monoclinic (P21/c) ZrO2 with Pb on 9.38% of the cation sites and compensating vacancies on 4.69% of the O sites, stress-free, one quasi-random Zr29Pb3O61 cell by HSE06 (remark: not checked against measurements) -> calculated band gap (counting any defect levels) 3.94 eV
gas-phase reaction TaF4(NEtMe) → TaHF4 + MeN=CHMe by transition-state theory on r2SCAN-D4//PBE0-D3(BJ) (remark: not checked against measurements; the saddle lies below the separated products) -> log10 of the high-pressure rate constant in s⁻¹ (200 °C) -5.2, log10 of the high-pressure rate constant in s⁻¹ (300 °C) -2.0, log10 of the high-pressure rate constant in s⁻¹ (400 °C) 0.3
HfCoP (Pnma), r2SCAN structure, axes b < a < c by LAK (remark: its Fermi surface is small, so slight doping could change this greatly) -> product ρλ of resistivity and mean free path (constant mean free path, along a) 217 ×10⁻¹⁶ Ω m², product ρλ of resistivity and mean free path (constant mean free path, along b) 108 ×10⁻¹⁶ Ω m², product ρλ of resistivity and mean free path (constant mean free path, along c) 172 ×10⁻¹⁶ Ω m², product ρλ of resistivity and mean free path (constant mean free path, from the conductivity's mean over directions) 153 ×10⁻¹⁶ Ω m²
zinc- and titanium-codoped wurtzite Al0.67Sc0.33N, with 8.33% and 8.33% of cation sites occupied, respectively, stress-free, one quasi-random Al24Sc16Ti4Zn4N48 cell by r2SCAN+rVV10 (remark: this method missed its lab check; functionals disagree widely) -> electromechanical coupling kt² 28.4 %